Simulation summary

- Hf2VTe6 (space group C2/m), sheet, 1 layer: r2SCAN+D3(BJ) cleaving energy 0.34 J/m2
- SrO2 (strontium dioxide) (space group Immm, No. 71), (100) surface plane, 10.5 Å thin film: HISS (remark: doubtful: it includes the strain energy of another functional's geometry) surface energy per unit area 0.87 J/m2
- RbAlPH (space group P63mc), (11-20) surface, 5.9 Å film: HSE06 hybrid DFT ionization potential 3.91 eV
- LaCu4AsP2 (space group P4/nmm, No. 129), neutral V_{La}, 32-atom cell, μi = μi(pure element): MACE-MPA-0 (machine-learned potential) (remark: doubtful) defect formation energy 3.10 eV
- ZrIr5P (space group P4/mmm, No. 123), Nb_{Zr}, 1 out of 4: HSE06 hybrid DFT substitutional energy 0.35 eV
- Pb2SeTe (space group P4/nmm): r2SCAN meta-GGA unit cell dimension a 4.505 Å, length of lattice vector c 12.72 Å
- ZnN6 (space group P1, No. 1), neutral V_{Zn}, 28-atom simulation cell: r2SCAN meta-GGA mean radial displacement of the defect's first coordination shell (positive outward) 0.231 Å, maximum atomic displacement in the host lattice 0.814 Å
- Sc2Pd5PtSi (space group Cm): SevenNet-l3i5 (machine-learned potential) Debye temperature from elastic constants 216.9 K
- TbTlSe2 (space group R-3m), (11-20) surface, 4.1 Å film: HSE06 hybrid DFT total magnetic moment per atom 1.50 μ_B/atom
- magnesium metasilicate ilmenite, Pt_{Mg}, 1 out of 8: r2SCAN meta-GGA substitutional energy 8.22 eV
- (10-10) Y3CuAl3Ge2 surface (space group P-62m, No. 189), 18.1 Å thin film: PET-OMAD-S (machine-learned potential) surface energy per unit area 1.16 J/m2
- TaWN (space group P4/nmm), (100) surface, 7.7 Å film: HSE06 hybrid DFT (remark: doubtful: it includes the strain energy of another functional's geometry) surface energy per unit area 3.79 J/m2